We ran r2SCAN on NbFe₅ (F4̄3m, #216) and found that its interband ε2 (3 eV) is 19 and its interband ε2 (5 eV) is 9.3. When NbCoNiB₂ (I4̄m2, #119) is calculated with r2SCAN, the interband ε2 (3 eV) is 12 and the interband ε2 (5 eV) is 11. When PdSnTe (Pca2₁, #29) is calculated with r2SCAN, the interband ε2 (3 eV) is 19 and the interband ε2 (5 eV) is 6.4. When HfMnNiAl₅ (I4mm, #107) is calculated with r2SCAN, the interband ε2 (0.5 eV) is 34, the interband ε2 (0.75 eV) is 29, the interband ε2 (1 eV) is 37, the interband ε2 (1.25 eV) is 33, the interband ε2 (1.5 eV) is 29 and the interband ε2 (2 eV) is 25. We ran r2SCAN on Sc₆Ni₅Pt (Cmmm, #65) and found that its interband ε2 (0.5 eV) is 16, its interband ε2 (0.75 eV) is 17, its interband ε2 (1 eV) is 14, its interband ε2 (1.25 eV) is 8.0, its interband ε2 (1.5 eV) is 7.3 and its interband ε2 (2 eV) is 6.4. When Zr₃Cu₄Ge₆ (I4/mmm, #139) is calculated with r2SCAN, the interband ε2 (3 eV) is 15 and the interband ε2 (5 eV) is 11. We ran r2SCAN+rVV10 on BaYBr₄ (C2/c, #15) and found that its interband ε2 (0.5 eV) is 5.8, its interband ε2 (0.75 eV) is 2.3, its interband ε2 (1 eV) is 1.2, its interband ε2 (1.25 eV) is 0.86, its interband ε2 (1.5 eV) is 0.66 and its interband ε2 (2 eV) is 0.48. We ran r2SCAN on BaPd₂Ga₅ (Immm, #71) and found that its interband ε2 (0.5 eV) is 49, its interband ε2 (0.75 eV) is 56, its interband ε2 (1 eV) is 47, its interband ε2 (1.25 eV) is 38, its interband ε2 (1.5 eV) is 31 and its interband ε2 (2 eV) is 21. We ran r2SCAN on BaPt₂SnSb (P2₁/m, #11) and found that its interband ε2 (0.5 eV) is 41, its interband ε2 (0.75 eV) is 30, its interband ε2 (1 eV) is 23, its interband ε2 (1.25 eV) is 22, its interband ε2 (1.5 eV) is 20 and its interband ε2 (2 eV) is 11. When MnP-type PdGe (Pnma) is calculated with r2SCAN, the interband ε2 (0.5 eV) is 44, the interband ε2 (0.75 eV) is 34, the interband ε2 (1 eV) is 29, the interband ε2 (1.25 eV) is 23, the interband ε2 (1.5 eV) is 22 and the interband ε2 (2 eV) is 22. When ScNiPtSn (F4̄3m, #216) is calculated with r2SCAN, the interband ε2 (0.5 eV) is 54, the interband ε2 (0.75 eV) is 32, the interband ε2 (1 eV) is 20, the interband ε2 (1.25 eV) is 21, the interband ε2 (1.5 eV) is 17 and the interband ε2 (2 eV) is 15. When Ti₃Al (I4/mmm, #139) is calculated with r2SCAN, the interband ε2 (3 eV) is 15 and the interband ε2 (5 eV) is 6.8. When Rh₆Pt (C2/m, #12) is calculated with r2SCAN, the interband ε2 (0.5 eV) is 109, the interband ε2 (0.75 eV) is 69, the interband ε2 (1 eV) is 59, the interband ε2 (1.25 eV) is 51, the interband ε2 (1.5 eV) is 44 and the interband ε2 (2 eV) is 28. We ran r2SCAN on Ca₂IrCu (Amm2, #38) and found that its interband ε2 (3 eV) is 10 and its interband ε2 (5 eV) is 4.3. We ran r2SCAN+rVV10 on ScTa₂S₆ (C2/m, #12) and found that its interband ε2 (0.5 eV) is 5.3, its interband ε2 (0.75 eV) is 1.0, its interband ε2 (1 eV) is 1.9, its interband ε2 (1.25 eV) is 1.7, its interband ε2 (1.5 eV) is 2.3 and its interband ε2 (2 eV) is 7.1. When Y2Ni4CuAs3 (P-4m2) is calculated with r2SCAN, the interband ε2 (3 eV) is 10 and the interband ε2 (5 eV) is 8.2.